Simulation summary

Task: estimate the ωB97M-V//ωB97X-D3(BJ) result for gaseous TaCl5 (name: tantalum pentachloride) (remark: not checked against measurements).
Answer: vertical ionization energy 11.37 eV, adiabatic ionization energy 10.29 eV, vertical electron affinity 2.46 eV, adiabatic electron affinity 2.74 eV and anion vertical detachment energy 3.02 eV

Task: estimate the PBEsol result for polar orthorhombic (Pca21) ZrO2 with Pb on 6.25% of the cation sites and compensating vacancies on 3.12% of the O sites (stress-free, one quasi-random Zr30Pb2O62 cell, single domain, axis 1 the long one and 3 along the polarization as counted from fluorite) (remark: not checked against measurements).
Answer: elastic constant C44 76 GPa, elastic constant C55 74 GPa and elastic constant C66 97 GPa

Q: What does HSE06 on r2SCAN geometries give for an In atom (bonded to 4 O at 2.04 to 2.12 Å) in amorphous In-Ga-Zn oxide (In:Ga:Zn = 4:2:3) (defect-free, quenched sample 2) (remark: such values missed their lab check, which had only other elements; a learned potential made the glass)?
A: The quadrupole coupling C_Q of ¹¹⁵In is -277 MHz.

Task: estimate the r2SCAN result for an O vacancy with added 2 F near the interface of amorphous Al2O3 on amorphous InGaZnO4 (6.4 Å into the amorphous InGaZnO4 from interface 1) (remark: one site in one model; the defect moves or rebonds away from this site; a lower structure may be missing; not checked against measurements).
Answer: binding energy (positive if bound) relative to 2 free F atoms (Fermi level at the VBM of amorphous InGaZnO4) 5.01 eV, binding energy (positive if bound) relative to 2 free F atoms (Fermi level at mid-gap of amorphous InGaZnO4) 6.52 eV and binding energy (positive if bound) relative to 2 free F atoms (Fermi level at the CBM of amorphous InGaZnO4) 8.03 eV

Task: estimate the rev-vdW-DF2 result for atomic P adsorbed on Si-terminated IrSi(011) (axes b < a < c) (1.57 nm² of surface per periodic cell) (remark: the surface itself rearranges; lies above a mixture of thinner and denser layers in rev-vdW-DF2).
Answer: work function (11.4 per nm²) 5.01 eV and mean Bader charge per adsorbate (11.4 per nm²) -0.14 e

Task: estimate the r2SCAN+rVV10 result for oxygen-deficient Mg-doped rutile TiO$_{2}$ (1 Ti-site Mg and 1 O vacancy in 8 f.u.) (lowest-energy config. found, fully strained (101) epi film on MoO$_{2}$, SG P1) (remark: not checked against measurements; for one orientation of the dopants).
Answer: strain energy relative to the stress-free cell 73.3 meV per formula unit, mean in-plane stress (positive if tensile) 8.8 GPa, strain imposed on the film's plane through the basal lattice constant (positive if tensile) 5.43 % and strain imposed on the film's plane through lattice constant c (positive if tensile) -6.75 %

Q: What does scalar-relativistic r2SCAN give for the K–Ti pair (neutral atoms, isolated) (lowest electronic state found, unrestricted calculation)?
A: The expectation value of S² (0.5 Å apart) is 0.76, the expectation value of S² (0.6 Å apart) is 0.75, the expectation value of S² (0.7 Å apart) is 0.75, the expectation value of S² (0.8 Å apart) is 3.75, the expectation value of S² (0.9 Å apart) is 3.75 and the expectation value of S² (1 Å apart) is 8.75.

Task: estimate the HSE06 result for interstitial H atom in the vicinity of the a-HfO$_{2}$/a-SiO$_{2}$ interface (amorphous SiO$_{2}$ layer, 0.5 Å away from interface 2, bonded to 1 oxygen when the charge is +1 and to 1 silicon when it is -1) (remark: one site in one model; one charge is only metastable; the H stays a proton, with its electrons on the stack's own atoms; this method missed its lab check; includes rebonding).
Answer: vertical level above valence band of amorphous HfO2 (charge 0 to +1) 3.01 eV, relaxation energy after the vertical transition (charge 0 to +1) 2.58 eV and mass-weighted displacement ΔQ between the charge states (+1/0) 14.6 amu^½ Å

Q: What does rev-vdW-DF2 on r2SCAN+rVV10 geometries give for the reaction Si-O + HBr → Si-Br + H-O of one molecule with one Si-O bond in Si$_{32}$C$_{16}$O$_{48}$H$_{32}$ model of organosilicate glass (SiCOH) in which one bridge in four is CH$_{2}$ (one bond chosen as representative, 1.62 Å long, coordination 4 O at the attacked Si and 2 Si at the leaving O, angle at that O 136°) (remark: not checked against measurements; the glass is a bond-switching model)?
A: The energy of the molecule beside the bond before it reacts (relative to the free gas and the empty glass) is 0.40 eV.

Task: estimate the ωB97M-V//ωB97X-D3(BJ) result for gaseous GaF2(OH) (name: difluoro(hydroxo)gallium).
Answer: O 2p share of the orbital emptied by vertical ionization 92 %, F 2p share of the orbital emptied by vertical ionization 4 % and root-mean-square radius of the orbital emptied by vertical ionization 1.1 Å

Task: estimate the r2SCAN result for BN (boron nitride) in No. 216 (tensile axis ∥ [100], all other σ$_{ij}$ = 0) (remark: past the first instability in r2SCAN).
Answer: distance between the B-N neighbours that the load stretches most (at 42.5% tensile strain) 1.823 Å, distance between the B-N neighbours that the load stretches most (at 45% tensile strain) 1.843 Å, distance between the B-N neighbours that the load stretches most (at 47.5% tensile strain) 1.863 Å, distance between the B-N neighbours that the load stretches most (at 50% tensile strain) 1.884 Å and distance between the B-N neighbours that the load stretches most (at 52.5% tensile strain) 1.904 Å

Q: What does LAK give for Mo on Al's site in a stack of amorphous Al2O3 between Mo(110) electrodes (2.3 Å from the electrode's outer plane at interface 1, at a site bonded to 4 O, 8.9×10¹³ per cm²) (remark: one site in one model; the defect moves or rebonds away from this site; includes another atom's leaving its site; includes a wider rearrangement of the stack; not checked against measurements)?
A: The formation energy at the electrode's Fermi level (against bcc Mo and fcc Al) is 2.56 eV.